Calculated properties

According to PBEsol+DMFT, LuVNO (P4/mmm) (+3% biaxial strain in the (001) plane) has a largest lasting moment of a d shell in the paramagnet of 2.832 μB and a largest instantaneous moment of a d shell of 2.933 μB.
According to DFT-r2SCAN, tetragonal V8Cr (I4/mmm) (with the lattice vectors of Ti8Cr) has a mean distance to the nearest neighbour of 2.721 Å and a mean distance from the V site to its 14 nearest neighbours of 2.975 Å.
At the RPA@r2SCAN level, tetragonal ordered Ni3Si0.5Ge0.5 (P4/mmm) (P4/mmm ordering, 67% unlike pairs) shows an energy relative to the Fm-3m order of -19.55 meV/atom.
According to PBEsol+DMFT, orthorhombic TiCo6Al6 (Immm) has a calculated band gap of 0.0 eV.
According to DFT-PBEsol, trigonal Co2Ni (P-3m1) (with the lattice vectors of Co2Pt) has a density of states within about 0.2 eV of the Fermi level of 1.204 states/eV per atom, a mean Fermi velocity of 2.767 10⁵ m/s, a spin polarisation near the Fermi level of -72.56 % and a largest spin moment on one atom of 1.752 μB.
According to EAM (force field), tetragonal MoPt4Ni3 (I4/mmm) (remark: without LO-TO splitting) has a highest zone-center phonon frequency of 230 cm-1.
At the r2SCAN-L level, orthorhombic MgCd3Ga5 (Fmm2) (under +3.6% shear between [100] and [001]) shows a density of states within about 0.2 eV of the Fermi level of 0.368 states/eV per atom.
According to PBEsol+D3(BJ), cubic Ba4As2S (Fd-3m) (with the lattice vectors of Ba4P2S) has a calculated smallest direct gap of 0.897 eV.
According to r2SCAN+rVV10, ZrSnSe2Te2 (P-3m1) (on the lattice of ZrPtSe2Te2) has a density of states within about 0.2 eV of the Fermi level of 0.193 states/eV per atom.
At the DFT-PBEsol level, monoclinic Cu2CdGeS3Se (Cm) shows a bulk modulus of 76 GPa.
According to DFT (LDA), rhombohedral SrSnZr2O6 (R3) has a mean electron effective mass of 1.96 m_e.
According to PET-MAD-S 1.6 (machine-learned potential), orthorhombic CsRbAgBi (Ama2) has a shear modulus (Hill average) of 6.05 GPa, a Young's modulus (Hill average) of 16.01 GPa, an energy relative to the P21/m structure of 5.88 meV/atom, a Poisson's ratio (Hill average) of 0.323, a longitudinal speed of sound in a polycrystal of 2.087 km/s and a transverse speed of sound in a polycrystal of 1.068 km/s.
At the PET-OMat-S (machine-learned potential) level, rhombohedral Mg3RhO6 (R-3) shows an elastic constant C44 of 55.19 GPa, a Poisson's ratio (Hill average) of 0.315, a longitudinal speed of sound in a polycrystal of 6.993 km/s, a transverse speed of sound in a polycrystal of 3.637 km/s and an elastic Debye temperature of 543.7 K.
According to DFT-PBEsol, trigonal ordered Rb0.5K2.5P (P3m1) (remark: doubtful: the gap is so narrow that the bands may be inverted) has a mean electron effective mass of 0.12 m_e.
According to DFT-PBEsol, Y3C2 (R-3m) (at 5 GPa) has a density of states within about 0.2 eV of the Fermi level of 0.437 states/eV per atom.
According to DFT-PBEsol, tetragonal Ru4CuAl5 (P4/mmm) (uniaxially strained by -3% along [100]) has a volume of 13 Å³/atom.
At the PBEsol+DMFT level, trigonal InMnGaCl6 (P312) shows a largest lasting moment of a d shell in the paramagnet of 4.844 μB and a largest instantaneous moment of a d shell of 4.860 μB.
According to DFT-PBEsol, SrRuCoO6 (P312) has a volume of 13 Å³/atom.
According to PET-OMat-S (machine-learned potential), orthorhombic Y2CuGe6 (Amm2) (uniaxially strained by -1% along [010]) has an energy relative to the unstrained cell of 0.657 meV/atom and a uniaxial stress, positive in tension of -1.035 GPa.
At the PET-OMAD-S (machine-learned potential) level, tetragonal LuYTl6 (P4/mmm) shows a lowest optical phonon at the zone centre (negative if imaginary) of 41.93 cm⁻¹.
According to DD-PBE0, BaLiSeF (P4/nmm) has a calculated smallest direct gap of 4.763 eV.
According to DFT-r2SCAN, LaYAl2O6 (Imm2) (at 6 GPa) (remark: doubtful) has a hole mass (harmonic mean over directions) of 1.057 m_e.
According to PET-OMat-S (machine-learned potential), orthorhombic Sc8SnPb3N2 (Amm2) has a volume of 21 Å³/atom.
According to DFT-r2SCAN, tetragonal AgLiCdSiS4 (I-4) has a volume of 21 Å³/atom.